Simulation summary

When S-site As in free-standing 2H-WS₂ single layer is calculated with rev-vdW-DF2 (remark: a lower bound, as the guest's own compounds aren't counted; not checked against measurements), the formation energy when neutral (W-rich, with As from solid As) is 1.03 eV and the formation energy when neutral (S-rich, with As from solid As) is 2.27 eV.

We ran HSE06 on Sc on Mo's site in free-standing monolayer 2H-MoS2 (remark: not checked against measurements) and found that its formation energy when neutral (from hcp Sc and bcc Mo) is 0.71 eV.